Computed values

Y$_{2}$Pd$_{5}$Si$_{2}$ (yttrium palladium silicide) (space group No. 123), $\mathrm{V_{Si}}$ (q = 0) center, vs. pure elements, 36 atoms/cell by GGA-PBEsol => formation energy 2.55 eV
Sr$_{2}$SnO$_{4}$ (strontium tin oxide) (space group No. 138), $\mathrm{Y_{Sr}}$ center, 1-in-8 replacement by GGA-PBEsol => substitutional energy -0.10 eV
RbLiCrO4 (space group P31c), H substituting for O (5-fold site), 1 in 24 by HSE (remark: doubtful) => calculated largest eigenvalue gap in the neighborhood of the Fermi level 2.338 eV
intermetallic Sc$_{3}$Rh$_{2}$Al(110) (space group No. 123), thickness t = 9.1 Å by GGA-PBEsol (remark: doubtful) => density of states within about 0.2 eV of the Fermi energy 0.706 states/eV per atom
As$_{3}$Bi$_{6}$SbSe$_{4}$ (space group No. 1) by GGA-PBEsol => mean atomic volume 28.9 Å³/atom
intermetallic W$_{2}$RuPt(100) (space group No. 139), thickness t = 3.9 Å by GGA-PBEsol => work function Φ 4.63 eV
CsRbZn2P2 (space group P-3m1), (11-20) surface, 4.1 Å film by HSE => ionization potential (IP) 3.02 eV
intermetallic La$_{4}$RuSn (space group No. 15), $\mathrm{Sr_{La}}$ center (next to 8 La, 2 Ru and 2 Sn), 1-in-16 replacement by HSE (remark: doubtful: it includes the strain energy of another functional's geometry) => substitutional energy 0.40 eV